1. MgZn3O4 (P-43m): LDA (remark: doubtful: it includes the strain energy of another functional's geometry) mixing energy relative to ZnO and MgO in the F-43m structure -9.519 meV/atom
2. MgZnO2 (P-4m2): r²SCAN mixing energy relative to ZnO and MgO in the F-43m structure -11.73 meV/atom